First-principles data

Q: What does optB88-vdW give for monoclinic ZrHfS4 (space group P2/m)?
A: The formation energy is -1.89 eV per atom.